First-principles data

We ran r2SCAN on YAg(CO3)2 in C2/c and found that its r.m.s. amplitude of vibration of silver parallel to the a axis at 298 K is 0.148 Å, its rms displacement u_rms of Ag along [010] at T = 298 K is 0.167 Å, its Ag c-axis RMS displacement at 298 K is 0.163 Å, its r.m.s. amplitude of vibration of yttrium parallel to the a axis at 298 K is 0.077 Å, its rms displacement u_rms of Y along [010] at T = 298 K is 0.094 Å and its Y c-axis RMS displacement at 298 K is 0.080 Å. When KCuGaF6 in P21/c is calculated with r2SCAN, the r.m.s. amplitude of vibration of gallium parallel to the a axis at 298 K is 0.081 Å, the rms displacement u_rms of Ga along [010] at T = 298 K is 0.088 Å, the Ga c-axis RMS displacement at 298 K is 0.092 Å, the r.m.s. amplitude of vibration of fluorine parallel to the a axis at 298 K is 0.125 Å, the rms displacement u_rms of F along [010] at T = 298 K is 0.127 Å and the F c-axis RMS displacement at 298 K is 0.121 Å. When Y3MnInS7 in P63 is calculated with r2SCAN, the Y c-axis RMS displacement at 298 K is 0.096 Å, the square root of the mean-square displacement (MSD) of Y along an axis normal to c at 298 K is 0.098 Å, the Mn c-axis RMS displacement at 298 K is 0.101 Å, the square root of the mean-square displacement (MSD) of Mn along an axis normal to c at 298 K is 0.106 Å, the In c-axis RMS displacement at 298 K is 0.080 Å and the square root of the mean-square displacement (MSD) of In along an axis normal to c at 298 K is 0.108 Å. We ran r²SCAN+rVV10 on Dy(OH)2Cl in P21/m and found that its r.m.s. amplitude of vibration of hydrogen parallel to the a axis at 298 K is 0.169 Å, its rms displacement u_rms of H along [010] at T = 298 K is 0.186 Å, its H c-axis RMS displacement at 298 K is 0.131 Å, its r.m.s. amplitude of vibration of chlorine parallel to the a axis at 298 K is 0.120 Å, its rms displacement u_rms of Cl along [010] at T = 298 K is 0.098 Å and its Cl c-axis RMS displacement at 298 K is 0.097 Å. When CuPt2S4 in P2/m is calculated with r2SCAN, the r.m.s. amplitude of vibration of sulfur parallel to the a axis at 298 K is 0.076 Å, the rms displacement u_rms of S along [010] at T = 298 K is 0.072 Å and the S c-axis RMS displacement at 298 K is 0.077 Å. When T2-MgAl2C2 is calculated with r2SCAN, the Mg c-axis RMS displacement at 298 K is 0.080 Å, the square root of the mean-square displacement (MSD) of Mg along an axis normal to c at 298 K is 0.091 Å, the Al c-axis RMS displacement at 298 K is 0.066 Å, the square root of the mean-square displacement (MSD) of Al along an axis normal to c at 298 K is 0.060 Å, the C c-axis RMS displacement at 298 K is 0.073 Å and the square root of the mean-square displacement (MSD) of C along an axis normal to c at 298 K is 0.063 Å. When Cs2Ag2TiS4 in P42/mcm is calculated with r²SCAN+rVV10, the Cs c-axis RMS displacement at 298 K is 0.143 Å, the square root of the mean-square displacement (MSD) of Cs along an axis normal to c at 298 K is 0.140 Å, the Ag c-axis RMS displacement at 298 K is 0.157 Å, the square root of the mean-square displacement (MSD) of Ag along an axis normal to c at 298 K is 0.149 Å, the Ti c-axis RMS displacement at 298 K is 0.104 Å and the square root of the mean-square displacement (MSD) of Ti along an axis normal to c at 298 K is 0.094 Å. We ran r2SCAN on CaTi2SnO6 in Amm2 and found that its r.m.s. amplitude of vibration of calcium parallel to the a axis at 298 K is 0.084 Å, its rms displacement u_rms of Ca along [010] at T = 298 K is 0.079 Å, its Ca c-axis RMS displacement at 298 K is 0.096 Å, its r.m.s. amplitude of vibration of titanium parallel to the a axis at 298 K is 0.064 Å, its rms displacement u_rms of Ti along [010] at T = 298 K is 0.062 Å and its Ti c-axis RMS displacement at 298 K is 0.086 Å. When CoGeTeO6 in P-31c is calculated with r²SCAN+U, the Co c-axis RMS displacement at 298 K is 0.076 Å, the square root of the mean-square displacement (MSD) of Co along an axis normal to c at 298 K is 0.071 Å, the Ge c-axis RMS displacement at 298 K is 0.069 Å, the square root of the mean-square displacement (MSD) of Ge along an axis normal to c at 298 K is 0.054 Å, the Te c-axis RMS displacement at 298 K is 0.062 Å and the square root of the mean-square displacement (MSD) of Te along an axis normal to c at 298 K is 0.050 Å. We ran r2SCAN on KCuPO4 in Cmce and found that its r.m.s. amplitude of vibration of phosphorus parallel to the a axis at 298 K is 0.094 Å, its rms displacement u_rms of P along [010] at T = 298 K is 0.101 Å, its P c-axis RMS displacement at 298 K is 0.086 Å, its r.m.s. amplitude of vibration of oxygen parallel to the a axis at 298 K is 0.124 Å, its rms displacement u_rms of O along [010] at T = 298 K is 0.132 Å and its O c-axis RMS displacement at 298 K is 0.107 Å. When Li8PbO6 in R-3 is calculated with r2SCAN, the Li c-axis RMS displacement at 298 K is 0.115 Å, the square root of the mean-square displacement (MSD) of Li along an axis normal to c at 298 K is 0.113 Å, the Pb c-axis RMS displacement at 298 K is 0.061 Å, the square root of the mean-square displacement (MSD) of Pb along an axis normal to c at 298 K is 0.064 Å, the O c-axis RMS displacement at 298 K is 0.086 Å and the square root of the mean-square displacement (MSD) of O along an axis normal to c at 298 K is 0.085 Å. We ran r2SCAN on Ac2BiIrO8 in P-1 and found that its r.m.s. amplitude of vibration of iridium parallel to the a axis at 298 K is 0.071 Å, its rms displacement u_rms of Ir along [010] at T = 298 K is 0.066 Å, its Ir c-axis RMS displacement at 298 K is 0.056 Å, its r.m.s. amplitude of vibration of oxygen parallel to the a axis at 298 K is 0.106 Å, its rms displacement u_rms of O along [010] at T = 298 K is 0.097 Å and its O c-axis RMS displacement at 298 K is 0.085 Å. When C9H7NO4Zn in C2/c is calculated with r²SCAN+rVV10, the r.m.s. amplitude of vibration of zinc parallel to the a axis at 298 K is 0.098 Å, the rms displacement u_rms of Zn along [010] at T = 298 K is 0.084 Å, the Zn c-axis RMS displacement at 298 K is 0.133 Å, the r.m.s. amplitude of vibration of carbon parallel to the a axis at 298 K is 0.099 Å, the rms displacement u_rms of C along [010] at T = 298 K is 0.092 Å and the C c-axis RMS displacement at 298 K is 0.128 Å. When YCu4Al8 in I4/mmm is calculated with r2SCAN, the Y c-axis RMS displacement at 298 K is 0.071 Å, the square root of the mean-square displacement (MSD) of Y along an axis normal to c at 298 K is 0.068 Å, the Cu c-axis RMS displacement at 298 K is 0.077 Å, the square root of the mean-square displacement (MSD) of Cu along an axis normal to c at 298 K is 0.086 Å, the Al c-axis RMS displacement at 298 K is 0.086 Å and the square root of the mean-square displacement (MSD) of Al along an axis normal to c at 298 K is 0.077 Å. When Ho3CuGeS7 in P63 is calculated with r2SCAN, the S c-axis RMS displacement at 298 K is 0.095 Å and the square root of the mean-square displacement (MSD) of S along an axis normal to c at 298 K is 0.086 Å. When ZnP in P-1 is calculated with r2SCAN, the r.m.s. amplitude of vibration of zinc parallel to the a axis at 298 K is 0.105 Å, the rms displacement u_rms of Zn along [010] at T = 298 K is 0.108 Å, the Zn c-axis RMS displacement at 298 K is 0.145 Å, the r.m.s. amplitude of vibration of phosphorus parallel to the a axis at 298 K is 0.097 Å, the rms displacement u_rms of P along [010] at T = 298 K is 0.102 Å and the P c-axis RMS displacement at 298 K is 0.103 Å. When MnInAlS4 in I-4 is calculated with r2SCAN, the S c-axis RMS displacement at 298 K is 0.108 Å and the square root of the mean-square displacement (MSD) of S along an axis normal to c at 298 K is 0.106 Å. When K2MnSe2 in Ibam is calculated with r²SCAN+rVV10, the r.m.s. amplitude of vibration of potassium parallel to the a axis at 298 K is 0.163 Å, the rms displacement u_rms of K along [010] at T = 298 K is 0.156 Å, the K c-axis RMS displacement at 298 K is 0.147 Å, the r.m.s. amplitude of vibration of manganese parallel to the a axis at 298 K is 0.127 Å, the rms displacement u_rms of Mn along [010] at T = 298 K is 0.132 Å and the Mn c-axis RMS displacement at 298 K is 0.116 Å. When NaTbGeO4 in Pnma is calculated with r2SCAN, the r.m.s. amplitude of vibration of germanium parallel to the a axis at 298 K is 0.068 Å, the rms displacement u_rms of Ge along [010] at T = 298 K is 0.076 Å, the Ge c-axis RMS displacement at 298 K is 0.068 Å, the r.m.s. amplitude of vibration of oxygen parallel to the a axis at 298 K is 0.089 Å, the rms displacement u_rms of O along [010] at T = 298 K is 0.094 Å and the O c-axis RMS displacement at 298 K is 0.087 Å. When SrSbAsO6 in P312 is calculated with r2SCAN, the O c-axis RMS displacement at 298 K is 0.089 Å and the square root of the mean-square displacement (MSD) of O along an axis normal to c at 298 K is 0.081 Å. When K2PdP2 in Cmcm is calculated with r²SCAN+rVV10, the r.m.s. amplitude of vibration of phosphorus parallel to the a axis at 298 K is 0.130 Å, the rms displacement u_rms of P along [010] at T = 298 K is 0.135 Å and the P c-axis RMS displacement at 298 K is 0.124 Å. We ran r2SCAN on La2SiO5 in C2/c and found that its r.m.s. amplitude of vibration of lanthanum parallel to the a axis at 298 K is 0.086 Å, its rms displacement u_rms of La along [010] at T = 298 K is 0.085 Å, its La c-axis RMS displacement at 298 K is 0.076 Å, its r.m.s. amplitude of vibration of silicon parallel to the a axis at 298 K is 0.074 Å, its rms displacement u_rms of Si along [010] at T = 298 K is 0.074 Å and its Si c-axis RMS displacement at 298 K is 0.078 Å. We ran r2SCAN on low albite (NaAlSi3O8) and found that its r.m.s. amplitude of vibration of sodium parallel to the a axis at 298 K is 0.191 Å, its rms displacement u_rms of Na along [010] at T = 298 K is 0.182 Å, its Na c-axis RMS displacement at 298 K is 0.210 Å, its r.m.s. amplitude of vibration of aluminum parallel to the a axis at 298 K is 0.073 Å, its rms displacement u_rms of Al along [010] at T = 298 K is 0.088 Å and its Al c-axis RMS displacement at 298 K is 0.075 Å. We ran r²SCAN+U on InSnMoO6 in P42nm and found that its In c-axis RMS displacement at 298 K is 0.056 Å, its square root of the mean-square displacement (MSD) of In along an axis normal to c at 298 K is 0.066 Å, its Sn c-axis RMS displacement at 298 K is 0.053 Å, its square root of the mean-square displacement (MSD) of Sn along an axis normal to c at 298 K is 0.060 Å, its Mo c-axis RMS displacement at 298 K is 0.051 Å and its square root of the mean-square displacement (MSD) of Mo along an axis normal to c at 298 K is 0.056 Å. We ran r²SCAN+rVV10 on Ca3AsP in P21/c and found that its r.m.s. amplitude of vibration of calcium parallel to the a axis at 298 K is 0.098 Å, its rms displacement u_rms of Ca along [010] at T = 298 K is 0.108 Å, its Ca c-axis RMS displacement at 298 K is 0.110 Å, its r.m.s. amplitude of vibration of arsenic parallel to the a axis at 298 K is 0.090 Å, its rms displacement u_rms of As along [010] at T = 298 K is 0.104 Å and its As c-axis RMS displacement at 298 K is 0.100 Å. When La3OsO7 in Cmcm is calculated with r2SCAN, the r.m.s. amplitude of vibration of lanthanum parallel to the a axis at 298 K is 0.071 Å, the rms displacement u_rms of La along [010] at T = 298 K is 0.100 Å, the La c-axis RMS displacement at 298 K is 0.070 Å, the r.m.s. amplitude of vibration of osmium parallel to the a axis at 298 K is 0.055 Å, the rms displacement u_rms of Os along [010] at T = 298 K is 0.063 Å and the Os c-axis RMS displacement at 298 K is 0.051 Å. When BaSiTeO6 in P312 is calculated with r2SCAN, the O c-axis RMS displacement at 298 K is 0.087 Å and the square root of the mean-square displacement (MSD) of O along an axis normal to c at 298 K is 0.079 Å. When Ta3SiC in Cmcm is calculated with r2SCAN, the r.m.s. amplitude of vibration of tantalum parallel to the a axis at 298 K is 0.049 Å, the rms displacement u_rms of Ta along [010] at T = 298 K is 0.056 Å, the Ta c-axis RMS displacement at 298 K is 0.051 Å, the r.m.s. amplitude of vibration of silicon parallel to the a axis at 298 K is 0.056 Å, the rms displacement u_rms of Si along [010] at T = 298 K is 0.062 Å and the Si c-axis RMS displacement at 298 K is 0.058 Å. When Ba2BN2F in Pnma is calculated with r2SCAN, the r.m.s. amplitude of vibration of nitrogen parallel to the a axis at 298 K is 0.122 Å, the rms displacement u_rms of N along [010] at T = 298 K is 0.140 Å, the N c-axis RMS displacement at 298 K is 0.123 Å, the r.m.s. amplitude of vibration of fluorine parallel to the a axis at 298 K is 0.121 Å, the rms displacement u_rms of F along [010] at T = 298 K is 0.118 Å and the F c-axis RMS displacement at 298 K is 0.123 Å. When CuP2 in P21/c is calculated with r2SCAN, the r.m.s. amplitude of vibration of copper parallel to the a axis at 298 K is 0.088 Å, the rms displacement u_rms of Cu along [010] at T = 298 K is 0.107 Å, the Cu c-axis RMS displacement at 298 K is 0.102 Å, the r.m.s. amplitude of vibration of phosphorus parallel to the a axis at 298 K is 0.076 Å, the rms displacement u_rms of P along [010] at T = 298 K is 0.074 Å and the P c-axis RMS displacement at 298 K is 0.075 Å. When InGaAs2 in I-42d is calculated with r²SCAN+rVV10, the In c-axis RMS displacement at 298 K is 0.107 Å, the square root of the mean-square displacement (MSD) of In along an axis normal to c at 298 K is 0.104 Å, the Ga c-axis RMS displacement at 298 K is 0.097 Å, the square root of the mean-square displacement (MSD) of Ga along an axis normal to c at 298 K is 0.099 Å, the As c-axis RMS displacement at 298 K is 0.093 Å and the square root of the mean-square displacement (MSD) of As along an axis normal to c at 298 K is 0.094 Å. We ran r²SCAN+U on SrCrF4 in I4/mcm and found that its Sr c-axis RMS displacement at 298 K is 0.091 Å, its square root of the mean-square displacement (MSD) of Sr along an axis normal to c at 298 K is 0.086 Å, its Cr c-axis RMS displacement at 298 K is 0.083 Å, its square root of the mean-square displacement (MSD) of Cr along an axis normal to c at 298 K is 0.103 Å, its F c-axis RMS displacement at 298 K is 0.125 Å and its square root of the mean-square displacement (MSD) of F along an axis normal to c at 298 K is 0.121 Å.